First-principles data

Compound & System & Functional & Remark & Computed energy gap change due to doping, between the band edges of host character [eV] \\
\hline
N-doped InAs (F-43m, 2.8×10²⁰ cm⁻³, 1.56% of As sites substituted) & periodic array of neutral dopants, at the undoped r2SCAN+rVV10 lattice, no spin-orbit coupling & LAK on r2SCAN geometries & the same calculation in HSE06 missed its lab check & -0.212 \\